Relaxed structures from a DFT study of Te on Sb's site at the Al core of the 30° Shockley partial in AlSb (F-43m)

They can include metastable forms and reference structures, such as a clean host or a free molecule. Learned potentials proposed many of the starting structures, and made any amorphous part.

The defect in the perfect supercell (Al288Sb287Te, charge -1), relaxed in r2SCAN:
576
Lattice="22.7057 -21.4071 0 22.7057 21.4071 0 0 0 17.4789" pbc="T T T"
Al 25.229 -17.84 0
Sb 25.228 -15.163 0.001
Al 20.183 -14.271 -0.001
Al 27.75 -14.275 0.003
Sb 20.183 -11.595 0
Sb 27.748 -11.597 0.003
Al 15.137 -10.704 -0.001
Al 22.705 -10.704 0.001
Al 30.268 -10.714 0.011
Sb 15.137 -8.028 0
Sb 22.705 -8.028 0.001
Al 10.092 -7.136 -0.001
Al 17.66 -7.136 0.001
Al 25.225 -7.134 0.003
Sb 10.092 -4.46 -0.001
Sb 17.66 -4.46 0.001
Sb 25.227 -4.46 0.001
Al 5.047 -3.568 -0.002
Al 12.615 -3.569 0
Al 20.182 -3.568 0.001
Al 27.745 -3.564 0.002
Al 35.328 -3.56 0.007
Sb 5.046 -0.892 -0.001
Sb 12.616 -0.892 0.001
Sb 20.184 -0.893 0.001
Al 7.569 -0.001 0
Al 15.138 -0.001 0.001
Al 22.705 0 0
Sb 7.57 2.676 0.001
Sb 15.139 2.675 0.001
Sb 22.707 2.675 0
Al 10.093 3.564 0.001
Al 17.662 3.565 0
Al 25.228 3.568 -0.002
Sb 10.092 6.243 0.003
Sb 17.664 6.241 0.001
Al 20.186 7.134 -0.001
Sb 12.626 9.813 0.017
Sb 20.187 9.809 -0.002
Al 15.152 10.693 -0.001
Sb 15.139 13.37 0.012
Al 32.747 -7.104 0.078
Al 21.444 -17.838 2.183
Sb 21.444 -15.162 2.184
Sb 29.012 -15.164 2.187
Al 16.397 -14.27 2.183
Al 23.967 -14.27 2.186
Sb 16.398 -11.595 2.184
Sb 23.967 -11.595 2.186
Sb 31.534 -11.602 2.191
Al 11.352 -10.703 2.183
Al 18.921 -10.703 2.184
Al 26.489 -10.704 2.189
Sb 11.352 -8.027 2.184
Sb 18.921 -8.027 2.186
Sb 26.491 -8.028 2.184
Sb 34.072 -8.038 2.187
Al 13.875 -7.135 2.185
Al 21.444 -7.136 2.187
Al 29.015 -7.134 2.191
Al 36.59 -7.129 2.193
Sb 6.307 -4.459 2.184
Sb 13.876 -4.46 2.186
Sb 21.444 -4.46 2.186
Sb 29.014 -4.461 2.182
Sb 36.586 -4.457 2.187
Al 8.83 -3.568 2.184
Al 16.399 -3.568 2.186
Al 23.967 -3.568 2.186
Al 31.534 -3.573 2.188
Al 39.111 -3.565 2.184
Sb 1.261 -0.892 2.183
Sb 8.831 -0.891 2.185
Sb 16.399 -0.892 2.186
Sb 23.967 -0.893 2.185
Sb 31.537 -0.896 2.178
Sb 39.105 -0.89 2.182
Al 3.784 0 2.184
Al 11.354 -0.001 2.186
Al 18.923 -0.002 2.186
Al 26.49 -0.001 2.184
Al 34.058 0 2.183
Al 41.628 0.001 2.182
Sb 3.784 2.676 2.185
Sb 11.355 2.676 2.186
Sb 18.923 2.674 2.185
Sb 26.49 2.675 2.183
Sb 34.058 2.675 2.181
Sb 41.627 2.677 2.183
Al 6.307 3.566 2.186
Al 13.879 3.566 2.186
Al 21.447 3.566 2.185
Al 29.013 3.567 2.182
Al 36.58 3.568 2.181
Sb 13.879 6.244 2.185
Sb 21.447 6.242 2.184
Sb 29.013 6.243 2.182
Sb 36.581 6.244 2.182
Al 8.83 7.127 2.189
Al 16.405 7.13 2.185
Al 23.969 7.134 2.183
Al 31.535 7.136 2.182
Sb 16.405 9.807 2.187
Sb 23.969 9.811 2.182
Sb 31.536 9.812 2.183
Al 11.349 10.692 2.196
Al 18.929 10.7 2.183
Al 26.491 10.703 2.181
Sb 18.922 13.376 2.181
Sb 26.49 13.38 2.182
Al 21.446 14.27 2.18
Al 29.012 14.272 2.183
Sb 21.445 16.946 2.182
Al 23.968 17.839 2.182
Sb 22.706 -18.731 4.368
Al 25.229 -17.84 4.37
Sb 17.66 -15.162 4.368
Sb 25.228 -15.163 4.371
Al 20.182 -14.271 4.369
Al 27.75 -14.273 4.372
Sb 12.614 -11.595 4.367
Sb 20.183 -11.595 4.37
Sb 27.751 -11.597 4.372
Al 15.137 -10.704 4.369
Al 22.705 -10.703 4.371
Al 30.27 -10.706 4.375
Sb 15.137 -8.027 4.37
Sb 22.707 -8.028 4.371
Sb 30.276 -8.03 4.37
Al 10.091 -7.136 4.369
Al 17.66 -7.136 4.371
Al 25.228 -7.135 4.371
Al 32.791 -7.131 4.37
Sb 10.092 -4.46 4.369
Sb 17.661 -4.46 4.371
Sb 25.229 -4.461 4.37
Sb 32.8 -4.46 4.367
Sb 40.368 -4.46 4.367
Al 5.046 -3.569 4.368
Al 12.615 -3.569 4.37
Al 20.183 -3.569 4.371
Al 27.749 -3.567 4.369
Al 35.32 -3.563 4.372
Sb 5.046 -0.892 4.369
Sb 12.615 -0.892 4.371
Sb 20.184 -0.893 4.371
Sb 27.752 -0.893 4.367
Sb 35.321 -0.89 4.366
Sb 42.889 -0.892 4.367
Al 0.001 0 4.368
Al 7.569 -0.002 4.37
Al 15.137 -0.001 4.371
Al 22.705 0 4.37
Al 30.273 -0.002 4.366
Al 37.844 0.002 4.367
Sb 7.569 2.675 4.371
Sb 15.138 2.676 4.371
Sb 22.707 2.675 4.37
Sb 30.275 2.673 4.365
Sb 37.842 2.677 4.366
Al 10.092 3.564 4.371
Al 17.661 3.566 4.37
Al 25.229 3.568 4.368
Al 32.796 3.568 4.366
Al 40.366 3.569 4.367
Sb 10.094 6.241 4.373
Sb 17.662 6.242 4.37
Sb 25.23 6.243 4.367
Sb 32.796 6.243 4.366
Al 12.615 7.131 4.372
Al 20.185 7.135 4.369
Al 27.752 7.136 4.367
Al 35.319 7.136 4.367
Sb 12.618 9.808 4.374
Sb 20.185 9.811 4.368
Sb 27.752 9.812 4.366
Al 15.139 10.702 4.368
Al 22.708 10.704 4.367
Al 30.275 10.703 4.367
Sb 15.142 13.377 4.37
Sb 22.706 13.38 4.365
Sb 30.274 13.38 4.367
Al 17.665 14.273 4.367
Al 25.23 14.271 4.366
Sb 25.229 16.947 4.366
Al 20.186 17.84 4.366
Al 21.444 -17.838 6.553
Sb 21.443 -15.162 6.554
Sb 29.013 -15.164 6.556
Al 16.397 -14.27 6.553
Al 23.966 -14.271 6.555
Sb 16.398 -11.594 6.554
Sb 23.966 -11.595 6.555
Sb 31.538 -11.599 6.555
Al 11.351 -10.703 6.552
Al 18.92 -10.702 6.555
Al 26.489 -10.703 6.556
Sb 11.353 -8.027 6.554
Sb 18.921 -8.027 6.556
Sb 26.491 -8.028 6.555
Sb 34.064 -8.031 6.553
Al 13.875 -7.135 6.554
Al 21.445 -7.136 6.556
Al 29.012 -7.136 6.554
Al 36.586 -7.135 6.551
Sb 6.307 -4.46 6.553
Sb 13.876 -4.459 6.555
Sb 21.445 -4.461 6.555
Sb 29.014 -4.461 6.553
Sb 36.586 -4.461 6.551
Al 8.829 -3.568 6.554
Al 16.399 -3.568 6.555
Al 23.969 -3.569 6.555
Al 31.535 -3.568 6.552
Al 39.108 -3.567 6.551
Sb 1.262 -0.892 6.553
Sb 8.83 -0.892 6.555
Sb 16.399 -0.892 6.556
Sb 23.968 -0.893 6.554
Sb 31.536 -0.893 6.551
Sb 39.105 -0.891 6.551
Al 3.784 0 6.554
Al 11.354 -0.001 6.556
Al 18.923 -0.001 6.556
Al 26.491 -0.002 6.553
Al 34.058 0.001 6.551
Al 41.627 0.001 6.552
Sb 3.784 2.676 6.555
Sb 11.354 2.675 6.556
Sb 18.923 2.675 6.555
Sb 26.491 2.674 6.552
Sb 34.058 2.676 6.551
Sb 41.627 2.677 6.552
Al 6.307 3.567 6.555
Al 13.878 3.566 6.556
Al 21.447 3.566 6.554
Al 29.013 3.566 6.551
Al 36.58 3.569 6.551
Sb 13.879 6.242 6.556
Sb 21.447 6.242 6.553
Sb 29.013 6.243 6.551
Sb 36.58 6.245 6.552
Al 8.831 7.132 6.556
Al 16.402 7.133 6.555
Al 23.969 7.135 6.552
Al 31.535 7.136 6.551
Sb 16.402 9.81 6.553
Sb 23.969 9.811 6.552
Sb 31.535 9.812 6.552
Al 11.354 10.699 6.556
Al 18.925 10.702 6.552
Al 26.491 10.703 6.551
Sb 18.924 13.378 6.551
Sb 26.49 13.379 6.551
Al 21.447 14.271 6.551
Al 29.012 14.272 6.552
Sb 21.446 16.947 6.552
Al 23.968 17.84 6.551
Sb 22.706 -18.731 8.738
Al 25.229 -17.84 8.739
Sb 17.659 -15.163 8.738
Sb 25.228 -15.163 8.74
Al 20.183 -14.271 8.739
Al 27.75 -14.273 8.74
Sb 12.614 -11.595 8.737
Sb 20.183 -11.595 8.739
Sb 27.75 -11.597 8.74
Al 15.137 -10.704 8.738
Al 22.705 -10.703 8.74
Al 30.27 -10.706 8.734
Sb 15.137 -8.027 8.739
Sb 22.708 -8.028 8.74
Sb 30.276 -8.03 8.738
Al 10.092 -7.136 8.738
Al 17.659 -7.136 8.74
Al 25.228 -7.135 8.741
Al 32.79 -7.131 8.735
Sb 10.092 -4.46 8.739
Sb 17.66 -4.46 8.74
Sb 25.23 -4.46 8.74
Sb 32.8 -4.46 8.736
Sb 40.369 -4.46 8.734
Al 5.047 -3.568 8.738
Al 12.615 -3.569 8.74
Al 20.183 -3.569 8.74
Al 27.749 -3.567 8.737
Al 35.32 -3.563 8.73
Sb 5.046 -0.892 8.739
Sb 12.615 -0.892 8.741
Sb 20.184 -0.893 8.74
Sb 27.752 -0.892 8.738
Sb 35.321 -0.89 8.734
Sb 42.889 -0.891 8.736
Al 0.001 0 8.737
Al 7.569 -0.002 8.74
Al 15.138 -0.001 8.741
Al 22.705 0 8.739
Al 30.272 0.001 8.736
Al 37.844 0.003 8.735
Sb 7.569 2.675 8.74
Sb 15.138 2.676 8.742
Sb 22.707 2.675 8.739
Sb 30.274 2.675 8.735
Sb 37.843 2.677 8.735
Al 10.092 3.565 8.74
Al 17.661 3.566 8.74
Al 25.229 3.568 8.737
Al 32.796 3.569 8.736
Al 40.366 3.569 8.737
Sb 10.093 6.241 8.74
Sb 17.663 6.243 8.739
Sb 25.23 6.243 8.736
Sb 32.797 6.244 8.736
Al 12.615 7.131 8.74
Al 20.185 7.135 8.738
Al 27.752 7.136 8.736
Al 35.319 7.136 8.737
Sb 12.619 9.809 8.737
Sb 20.185 9.811 8.736
Sb 27.752 9.812 8.735
Al 15.14 10.703 8.738
Al 22.708 10.704 8.736
Al 30.275 10.703 8.737
Sb 15.142 13.378 8.733
Sb 22.706 13.38 8.736
Sb 30.274 13.38 8.737
Al 17.665 14.273 8.735
Al 25.23 14.271 8.736
Sb 25.229 16.947 8.736
Al 20.186 17.84 8.736
Al 21.444 -17.838 10.922
Sb 21.444 -15.162 10.924
Sb 29.012 -15.164 10.925
Al 16.397 -14.271 10.923
Al 23.967 -14.27 10.925
Sb 16.398 -11.595 10.923
Sb 23.967 -11.594 10.925
Sb 31.534 -11.601 10.918
Al 11.352 -10.703 10.922
Al 18.921 -10.703 10.924
Al 26.489 -10.704 10.924
Sb 11.352 -8.027 10.923
Sb 18.922 -8.027 10.925
Sb 26.492 -8.027 10.927
Sb 34.071 -8.036 10.917
Al 13.875 -7.135 10.924
Al 21.445 -7.136 10.925
Al 29.015 -7.133 10.917
Al 36.59 -7.129 10.91
Sb 6.308 -4.459 10.923
Sb 13.876 -4.46 10.925
Sb 21.445 -4.46 10.925
Sb 29.013 -4.46 10.924
Sb 36.587 -4.456 10.915
Al 8.83 -3.567 10.923
Al 16.399 -3.568 10.925
Al 23.967 -3.568 10.924
Al 31.533 -3.571 10.914
Al 39.111 -3.564 10.917
Sb 1.261 -0.891 10.922
Sb 8.831 -0.891 10.925
Sb 16.399 -0.892 10.926
Sb 23.967 -0.893 10.924
Sb 31.536 -0.894 10.922
Sb 39.105 -0.89 10.919
Al 3.784 0 10.924
Al 11.354 -0.001 10.926
Al 18.923 -0.002 10.925
Al 26.49 -0.001 10.921
Al 34.058 0.001 10.918
Al 41.628 0.001 10.921
Sb 3.784 2.676 10.924
Sb 11.355 2.676 10.925
Sb 18.924 2.674 10.924
Sb 26.491 2.675 10.921
Sb 34.058 2.676 10.921
Sb 41.627 2.677 10.922
Al 6.307 3.567 10.925
Al 13.878 3.567 10.927
Al 21.447 3.566 10.923
Al 29.013 3.567 10.92
Al 36.58 3.568 10.92
Sb 13.879 6.245 10.926
Sb 21.447 6.242 10.922
Sb 29.013 6.243 10.921
Sb 36.581 6.244 10.922
Al 8.83 7.128 10.923
Al 16.405 7.13 10.924
Al 23.97 7.135 10.921
Al 31.535 7.136 10.921
Sb 16.406 9.808 10.919
Sb 23.969 9.811 10.921
Sb 31.536 9.812 10.922
Al 11.349 10.693 10.913
Al 18.929 10.701 10.922
Al 26.491 10.703 10.92
Sb 18.923 13.377 10.921
Sb 26.491 13.379 10.921
Al 21.447 14.271 10.921
Al 29.012 14.272 10.922
Sb 21.446 16.946 10.921
Al 23.968 17.839 10.922
Al 32.747 -7.098 13.027
Sb 22.706 -18.731 13.107
Al 25.23 -17.839 13.109
Sb 17.66 -15.163 13.107
Sb 25.228 -15.163 13.11
Al 20.182 -14.271 13.109
Al 27.751 -14.274 13.109
Sb 12.614 -11.595 13.107
Sb 20.183 -11.595 13.109
Sb 27.749 -11.597 13.11
Al 15.137 -10.704 13.108
Al 22.705 -10.703 13.109
Al 30.269 -10.713 13.098
Sb 15.137 -8.028 13.109
Sb 22.705 -8.028 13.11
Sb 30.263 -8.037 13.116
Al 10.092 -7.136 13.108
Al 17.66 -7.136 13.11
Al 25.224 -7.134 13.109
Sb 10.092 -4.46 13.108
Sb 17.661 -4.46 13.11
Sb 25.227 -4.459 13.11
Sb 40.367 -4.46 13.103
Sb 32.802 -4.444 13.113
Al 5.047 -3.568 13.108
Al 12.615 -3.569 13.11
Al 20.183 -3.568 13.11
Al 27.745 -3.564 13.104
Al 35.327 -3.558 13.094
Sb 5.046 -0.891 13.108
Sb 12.616 -0.892 13.11
Sb 20.184 -0.893 13.11
Sb 27.75 -0.891 13.107
Sb 35.32 -0.888 13.104
Sb 42.888 -0.892 13.106
Al 0.001 0 13.107
Al 7.57 -0.001 13.11
Al 15.138 -0.001 13.111
Al 22.705 0 13.109
Al 30.27 0.003 13.104
Al 37.845 0.002 13.103
Sb 7.57 2.677 13.11
Sb 15.139 2.675 13.111
Sb 22.707 2.675 13.108
Sb 30.274 2.676 13.105
Sb 37.842 2.676 13.105
Al 10.093 3.565 13.11
Al 17.662 3.565 13.109
Al 25.229 3.568 13.107
Al 32.796 3.568 13.105
Al 40.366 3.568 13.107
Sb 10.093 6.244 13.109
Sb 17.665 6.241 13.108
Sb 25.23 6.244 13.106
Sb 32.797 6.244 13.106
Al 12.613 7.129 13.114
Al 20.187 7.134 13.107
Al 27.752 7.136 13.106
Al 35.32 7.136 13.106
Sb 12.624 9.816 13.096
Sb 20.187 9.81 13.106
Sb 27.752 9.812 13.105
Al 15.152 10.694 13.107
Al 22.709 10.703 13.107
Al 30.275 10.703 13.106
Sb 15.14 13.37 13.091
Sb 22.707 13.379 13.105
Sb 30.274 13.38 13.107
Al 17.668 14.275 13.109
Al 25.231 14.271 13.106
Sb 25.229 16.947 13.106
Al 20.187 17.84 13.105
Al 21.443 -17.839 15.292
Sb 21.443 -15.163 15.294
Sb 29.015 -15.159 15.296
Al 16.397 -14.271 15.292
Al 23.966 -14.271 15.295
Sb 16.398 -11.595 15.293
Sb 23.967 -11.595 15.295
Sb 31.525 -11.59 15.294
Al 11.352 -10.703 15.291
Al 18.92 -10.703 15.294
Al 26.49 -10.704 15.295
Sb 11.353 -8.027 15.293
Sb 18.921 -8.027 15.295
Sb 26.485 -8.028 15.295
Te 34.063 -8.03 15.291
Al 13.875 -7.136 15.294
Al 21.444 -7.136 15.295
Al 29.001 -7.129 15.293
Al 36.681 -7.109 15.29
Sb 6.308 -4.459 15.293
Sb 13.876 -4.46 15.294
Sb 21.444 -4.46 15.295
Sb 29.007 -4.457 15.292
Sb 36.574 -4.451 15.29
Al 8.83 -3.568 15.293
Al 16.399 -3.568 15.295
Al 23.966 -3.568 15.295
Al 31.524 -3.56 15.291
Al 39.112 -3.573 15.29
Sb 1.262 -0.891 15.292
Sb 8.831 -0.891 15.294
Sb 16.4 -0.892 15.295
Sb 23.967 -0.892 15.293
Sb 31.534 -0.888 15.29
Sb 39.101 -0.895 15.29
Al 3.785 0.002 15.294
Al 11.354 -0.001 15.295
Al 18.924 -0.002 15.295
Al 26.489 0 15.292
Al 34.058 0 15.29
Al 41.626 -0.002 15.291
Sb 3.787 2.679 15.294
Sb 11.355 2.676 15.295
Sb 18.924 2.674 15.294
Sb 26.49 2.676 15.292
Sb 34.058 2.676 15.29
Sb 41.626 2.674 15.291
Al 6.31 3.57 15.295
Al 13.879 3.564 15.296
Al 21.447 3.566 15.293
Al 29.012 3.567 15.29
Al 36.58 3.568 15.29
Sb 13.88 6.243 15.295
Sb 21.447 6.242 15.292
Sb 29.013 6.244 15.291
Sb 36.58 6.244 15.291
Al 8.838 7.13 15.296
Al 16.407 7.127 15.294
Al 23.97 7.134 15.291
Al 31.535 7.136 15.291
Sb 16.408 9.805 15.292
Sb 23.969 9.81 15.291
Sb 31.536 9.812 15.292
Al 11.361 10.601 15.297
Al 18.933 10.7 15.291
Al 26.491 10.703 15.291
Sb 18.924 13.377 15.29
Sb 26.491 13.379 15.291
Al 21.448 14.271 15.291
Al 29.013 14.272 15.292
Sb 21.446 16.947 15.291
Al 23.969 17.84 15.291
Sb 22.705 -18.731 17.477
Sb 17.659 -15.164 17.477
Sb 12.614 -11.595 17.476
Sb 30.262 -8.038 17.471
Sb 40.366 -4.459 17.476
Sb 32.803 -4.448 17.467
Sb 27.75 -0.891 17.477
Sb 35.32 -0.889 17.475
Sb 42.888 -0.892 17.476
Al 0.001 0 17.476
Al 30.27 0.003 17.477
Al 37.845 0.002 17.476
Sb 30.274 2.676 17.475
Sb 37.842 2.676 17.475
Al 32.796 3.569 17.475
Al 40.366 3.568 17.476
Sb 25.229 6.243 17.477
Sb 32.797 6.244 17.475
Al 12.614 7.127 17.477
Al 27.752 7.136 17.476
Al 35.319 7.136 17.476
Sb 27.752 9.811 17.475
Al 22.709 10.703 17.476
Al 30.275 10.703 17.476
Sb 22.707 13.379 17.475
Sb 30.274 13.38 17.477
Al 17.667 14.276 17.472
Al 25.23 14.271 17.476
Sb 25.229 16.948 17.476
Al 20.186 17.84 17.476
